When the La vacancy in rhombohedral perovskite lanthanum aluminum oxide (total magnetization (μB): 2 for q = -1, 1 for q = -2) is calculated with HSE (remark: such values missed their lab check), the effective mode energy in charge state -1, one-dimensional -1/-2 configuration coordinate is 20 meV, the lattice relaxation energy in charge state -2, starting from the relaxed structure of charge state -1 is 1.22 eV, the S (q = -2, from the q = -1 geometry) is 42 and the effective mode energy in charge state -2, one-dimensional -1/-2 configuration coordinate is 24 meV.